Simulation summary

Si0.5Ge0.5 grown pseudomorphically on Si(001), Si atom (bonded to 4 Si at 2.34 to 2.60 Å; 2.1 Å from the defect's centre; 7.7 Å into the Si0.5Ge0.5 from the other interface) at a Ge vacancy (charge -2; 7.8 Å into the Si0.5Ge0.5 from the interface) in a stack by hybrid DFT (HSE06) (remark: one small model of the interface) -> IAO partial charge on Si in the ground state -0.06 e
dimerized Ge(100)-(2×1) slab with one Ge–OH and one Ge–H bond per dimer (all Ge–OH on the same side of the row), band of the O-H stretch of weakly hydrogen-bonded OH bonded to Ge (one mode per cell) at the reacting site after the step O-H* + HfCl4 → O-HfCl3* + HCl, A_cell = 1.3 nm² by rev-vdW-DF2 (remark: not checked against measurements; the product may have lower forms) -> out-of-plane IR intensity per cell 6.9 km/mol
wurtzite AlN, defect pair of substitutional Ge on the Al site and the H interstitial, charge -1, spin 1/2, about Cs symmetry, nucleus: Al with 4 N at 1.87 to 1.90 Å, 6.23 Å from the atom with the most spin, mean of 2 alike by hybrid DFT (HSE06) (remark: this charge is never the stable one) -> quadrupole coupling constant CQ(²⁷Al) 2.28 MHz, nuclear quadrupole coupling asymmetry η 0.30, atomic spin population (Voronoi partitioning) 0.002 electrons, s-orbital spin population in the atom's PAW sphere 0.001 electrons
ferroelectric orthorhombic HfO2, substitutional C on the O site, net charge +3, oxygen site of coordination number 4, defect symmetry C1 by HSE06 at r²SCAN's lattice -> mean C–O distance (defect C to 2 O neighbours) 1.386 angstrom
ZB InP, substitutional Na on the In site, charge -1, spin 1/2, about C3v symmetry, nucleus: In with 4 P at 2.55 to 2.56 Å, 4.52 Å from the atom with the most spin, mean of 3 alike by hybrid DFT (HSE06) (remark: the isotropic part lacks core polarization) -> ¹¹⁵In isotropic hyperfine constant -15.2 MHz, ¹¹⁵In dipolar hyperfine coupling T (A∥ = A_iso + 2T) -0.43 MHz
hydroxylated wurtzite ZnO(0001), with 5.6 bridging OH per nm², C atom (in C8H21N2Sn; bonded to 3 H and N; one of 4 alike) of the adsorbed product of the step O-H* + Sn(tBu)(NMe2)3 → O-Sn(tBu)(NMe2)2* + HNMe2, coverage 0.92 per nm² by r²SCAN ΔSCF on r²SCAN+rVV10 geometries (remark: its lab check passed, but had no case like this; the slab has an unscreened polarization field; the slab's own field lowers the top's lines by roughly 0.2 eV against the substrate's; the product may have lower forms) -> EB(C 1s) (adsorbate-free surface E_vac = 0, calibrated to one experimental line) 288.54 eV
Mg/Mo co-substituted Pca2₁ HfO2 (Mg on 3.12% of cation sites, Mo on 3.12% of cation sites), no applied stress, one quasirandom Hf30MgMoO64 supercell, single-domain homogeneous reversal by way of the T phase (P4_2/nmc) by DFT (r2SCAN) (remark: not checked against measurements) -> ferroelectric switching energy barrier 59.8 meV per formula unit, energy of the switched state relative to the initial state, with the dopant sites unchanged -1.9 meV per formula unit, spontaneous polarization Ps (half the switched charge along c) 51.0 μC/cm2
Cl dopant at the O site of amorphous In-Zn-O with cation ratio In:Zn = 1:5, O site with Zn nearest neighbors at 1.96, 1.99, 2.01 and 2.09 Å before doping, EC − EF = 0, energies referred to ½Cl2 and ½O2 by DD-PBE0 (remark: a learned potential made the glass; not checked against measurements; one site in one model) -> E^f (q = +1) 1.37 eV
tetragonal MoSi2 in I4/mmm, neutral vacant Mo site, with pure molybdenum as the reservoir for the removed atom by r²SCAN+rVV10 on rescaled r²SCAN geometries (remark: not checked against measurements; vacancy energies converge slowly with the cell's size in this crystal) -> formation enthalpy 4.09 eV
H3PO4-induced splitting of the Si–N bond in a water-solvated silicon nitride cluster (Si(NH2)2(OH)-NHSiH3), 4 added explicit waters, c(etchant) = 1 mol/L, along the associative path by B3LYP-D4/C-PCM (remark: this method missed its lab check; probably overstates the barrier, as another protonated group would leave first; ωB97M-V's Si-N barriers are far below those from measured etch rates) -> increase in Gibbs energy at 25 °C across the pair of points setting the barrier in ωB97M-V 43.9 kJ mol⁻¹
loss of one N atom from adsorbed N2O to the Mo(110) surface, leaving NO* and N*, at a CO precoverage of 10.7 per nm², lateral cell area: 1.12 nm² by rev-vdW-DF2 (remark: this method missed its lab check on clean surfaces' barriers; the barrier may be too high, as the path starts above the reactants' lowest state; any barrier to entering the layer is left out) -> ETS relative to the gas-phase reactant -0.73 eV
shorted MIM capacitor with a wurtzite AlN(0001) dielectric and Pt(111) electrodes, 8 cation planes thick, fcc Pt strained to fit the film, abrupt single-domain model, with 1 N removed and 1 O added for each outermost cation at its top interface, polarized away from the top interface by RPBE on r²SCAN+rVV10 geometries (remark: not checked against measurements; an electrode reconstructed) -> out-of-plane electric field E_film (negative if opposed to the polarization P) 3.5 MV/cm